Computed values

- SnPbGe2CSi3 in #6: HSE12s (remark: doubtful: the cell and its end members may not have kept one structure) SnPbGe3Si3–SnPbC3Si3 mixing energy (Pm endmembers as reference) 112.3 meV atom⁻¹